[optB88-vdW//rev-vdW-DF2] transfer of one chlorine atom from ScCl3* to the surface, leaving ScCl2*, on Al3Sc(111) (Al/Sc-terminated, 8.6 preadsorbed CH3/nm²), supercell area of 1.16 nm² (remark: the same calculation in rev-vdW-DF2 missed its lab check on clean surfaces' barriers; only an estimate, as no saddle converged; it binds differently on the clean surface): energy of the transition state less that on the clean surface, both relative to the gas = 2.42 eV
[HSE06 on r²SCAN geometries] Ga2O3 with an amorphous structure, Ga atom (bonded to 4 O; 3.21 Å from the defect) at an O vacancy with one H 2.6 Å away (charge -1; as H on metal; the missing O was bonded to 4 Ga; the metals nearest to the vacant site are Ga at 1.5 Å, Ga at 1.8 Å, Ga at 2.3 Å, Ga at 2.3 Å and Ga at 3.3 Å) (remark: such values missed their lab check; a learned potential made the glass; metals trap two of the electrons): quadrupole coupling C_Q of ⁷¹Ga = -8.6 MHz
[r²SCAN] amorphous Ti47N33O20 with one added Zn atom, starting positions at the largest voids, after relaxation, mean over sites (remark: a learned potential made the glass): Bader charge of Zn (at the easiest hop's saddle) = 0.67 e, Bader volume of Zn (at the easiest hop's saddle) = 12.2 Å³, magnetic moment of Zn (at the easiest hop's saddle) = 0 μB, distance from Zn to its nearest atom (at the easiest hop's saddle) = 1.96 Å
[RPBE on rescaled r²SCAN geometries] TiSi2 (Cmcm), interstitial S, another low site, S next to 2 Si and 3 Ti, host Si displaced off the lattice sites, 1.13 Å from the nearest ideal Si site (remark: not checked against measurements): relative energy (above r2SCAN's most stable site, which has S next to 3 Si and 2 Ti; without zero-point energy) = -0.01 eV
[TASK on r²SCAN geometries] Ti-doped α-Ga2O3 (space group R-3c), 1.56% Ti on the Ga sublattice, 6.5×10²⁰ cm⁻³, neutral-dopant supercell, cell held at the pristine r2SCAN lattice, point symmetry 1 at the site, spin-orbit coupling omitted (remark: not checked against measurements; another form is close in energy, and other methods may prefer it): mean energy of the third-lowest minority-spin Ti d level in the conduction band (above the valence band edge) = 7.94 eV, bottom of the third-lowest minority-spin Ti d level in the conduction band (above the valence band edge) = 7.86 eV, top of the third-lowest minority-spin Ti d level in the conduction band (above the valence band edge) = 8.05 eV, filling of the third-lowest minority-spin Ti d level in the conduction band = 0.0 %, share on Ti of the third-lowest minority-spin Ti d level in the conduction band = 33 %
[PBEsol ΔSCF on r²SCAN+rVV10 geometries] Si(100)-(2×1):F with F–Si–Si–F dimers, surface Si atom (bonded to F and 2 Si, and to O of the adsorbate; 1.4 Å below the adsorbate-free surface's top heavy atom) beside reacted hexafluoroacetylacetone (enol) (inserted into a surface Si-Si bond), adsorbed at a surface density of 0.85 × 10¹⁴ per cm² (remark: its lab check passed, but had no case like this; other products may be lower): core-level Si 2p3/2 binding energy (from the vacuum level of the adsorbate-free surface, calibrated to one measured line) = 107.50 eV, core-level Si 2p3/2 binding-energy shift (relative to the substrate's own line) = 1.87 eV
[RPBE on rescaled r²SCAN geometries] hexagonal Ru (P63/mmc), self-supporting film (orientation (11-20), thickness 0.68 nm), 5 atomic planes, ordered array of 5 F adatoms per nm² on the upper surface, at 300 K, current flow in the [1-100] direction (remark: not checked against measurements; functionals differ widely on its moments): ballistic conductance per width = 5.89 G₀/nm, ballistic conductance per cross-sectional area = 0.667 ×10¹⁵ S/m², ratio to the bulk's ballistic conductance per area = 0.482, ratio to the bulk's conductivity (at the same constant relaxation time) = 0.159, share of the ballistic conductance in the majority spin channel = 51 %, ratio to the clean film's ballistic conductance (along the same crystal direction) = 0.747
[r²SCAN] InGaZnO4 (amorphous, quench rate = 270 K/ps), O atom (bonded to 1 In, 2 Ga and 1 Zn; 2.61 Å from the defect) at an O vacancy with one H 2.3 Å away (charge -1; as H on metal; the missing O was bonded to 2 In and 2 Zn; the metals nearest to the vacant site are Zn at 1.6 Å, In at 1.8 Å, Zn at 1.9 Å, In at 2.3 Å and Ga at 3.4 Å) (remark: such values missed their lab check; a learned potential made the glass; it may ionize in a larger cell; metals trap two of the electrons, and in HSE06 such forms are almost never as stable as charge +1; the sign means little, as η is near 1): quadrupole coupling C_Q of ¹⁷O = -2.09 MHz, field-gradient asymmetry η = 0.94
[r²SCAN+rVV10] α-cristobalite SiO2(101) with 2.4 OSiMe3 and 2.4 OH per nm², Cl atom (bonded to Sn; Cl-Sn 2.34 Å) of intact adsorbed SnCl4, coverage 0.61 per nm² (remark: one of several forms of this termination): height above the adsorbate-free surface's top heavy atom = 1.1 Å
[TASK] O vacancy with 2 added H atoms near the amorphous HfO2/amorphous SiO2 interface, distance from interface 1 into the amorphous HfO2: 2.7 Å (remark: one site in one model; the same calculation in HSE06 missed its lab check): transition level above valence band of amorphous HfO2 (+2/0) = 3.01 eV
[rev-vdW-DF2] fluorinated rutile TiO2(110), with 5.2 terminal F and 5.2 bridging F per nm², band of the symmetric Ti-F stretch of F bonded to two Ti (mixed with the motion of the slab's own bonds; 6 modes per cell), 1.1 nm² surface cell (remark: such values missed their lab check in r2SCAN+rVV10; one of several forms of this termination; less sure, as it couples to atoms that were held): harmonic wavenumber (intensity-weighted mean) = 527 cm-1
[r²SCAN+rVV10 on r²SCAN geometries] cubic CoAl (Pm-3m), (211) cleavage, cleavage across an interplanar gap of 1.15 Å, exposing Co and Al atoms on each side (remark: not checked against measurements): relaxed work of separation (both faces together, in the 1×1 cell) = 6.32 J/m²
[r²SCAN+rVV10] planar-constrained hexagonal h-AlN with 25% of the cations replaced by Sr and 25% by Ti, cell and ions relaxed to zero stress, single Al24Sr12Ti12N48 SQS cell: effective coordination number of N = 3.2, mean bond length of N = 1.960 Å
[rev-vdW-DF2] gaseous Al(C9H15N2)2(Me) (C9H15N2 has SMILES CC(C)(C)NCc1ccc[n-]1), from the solid, SG P21/c, 8 formula units in the primitive cell: dipole moment = 5.10 D, mean Al-N bond length = 1.919 Å, mean Al-C bond length = 1.961 Å
[HSE] V_C close to the interface between nitrided SiO2 and the polar faces of 4H-SiC, 3.8 Å into the 4H-SiC from interface 1, the Si face, (0001), of 4H-SiC against nitrided SiO2, at a site bonded to 4 Si (remark: one site in one model; this method missed its lab check): isotropic Si-29 hyperfine coupling of the atom with the most spin (charge state +1) = -225.1 MHz
[ωB97M-V//r²SCAN+rVV10 with a CCSD(T) cluster correction] otherwise H-passivated 4H-SiC(000-1) surface with bilayer-high steps, reaction H(g) + F* → HF(g) (abstraction by a radical) at a surface Si atom at a step's edge, H bonded to a neighbouring Si, A = 2.62 nm² per cell (remark: r2SCAN+rVV10 missed its lab check on barriers): activation barrier (from the adsorbed state) = 2.03 eV, transition-state energy (relative to the separated reactants) = 2.04 eV, reverse barrier (from the adsorbed products) = 1.56 eV, overall barrier (largest rise from any state to a later one, desorption included) = 2.04 eV